Simulation summary

Q: What does rev-vdW-DF2 give for the reaction CH2CCH2* → CH2C* + CH2* on Ni-terminated δ-Ni2Si(100) (axes b < a < c) (remark: this method missed its lab check)?
A: The activation energy from the adsorbed reactant is 1.00 eV and the transition-state energy relative to the gas-phase reactant is -0.76 eV.

Q: What does r²SCAN give for a Ga atom (neighbours O at 1.92, 1.92, 1.94, 1.95 and 1.97 Å; nearest metal Ga at 2.84 Å; 4.21 Å from the defect) at an O vacancy (charge +1; the missing O was bonded to 1 Ga and 3 Zn; nearest metals Ga at 1.6 Å, Zn at 2.0 Å, Zn at 2.0 Å, Zn at 2.6 Å and Zn at 3.5 Å) in amorphous phase of In-Ga-Zn-O with 1:3:6 cation stoichiometry (remark: not checked against measurements; a learned potential made the glass; this method's Ga and In couplings were 30 to 70% too small in two measured radicals; the isotropic part lacks core polarization; this form is never the stable one in HSE06)?
A: The ⁶⁹Ga isotropic hyperfine coupling constant is 46.5 MHz, the smallest-magnitude ⁶⁹Ga A-tensor principal value is 43.8 MHz, the principal value of A(⁶⁹Ga) with the second-largest magnitude is 44.6 MHz and the principal value of A(⁶⁹Ga) with the largest magnitude is 51.3 MHz.

Task: estimate the ωB97M-V//ωB97X-D3(BJ) result for anion fragmentation (GaO(OH)⁻ → GaO + OH⁻, gas phase) (remark: not checked against measurements).
Answer: E_diss at 0 K 3.24 eV

Q: What does rev-vdW-DF2 give for the reaction C2H4* → 2 CH2* on Si/Ti-terminated C54-TiSi2(131) (axes a < b < c)?
A: The transition-state C–C bond length for the bond being broken is 2.16 Å, the ν_imag of the transition state (magnitude, slab frozen) is 378 cm-1, the net Bader charge on the adsorbate in the activated complex is -1.66 e and the ΔZPE‡ (forward) is -0.12 eV.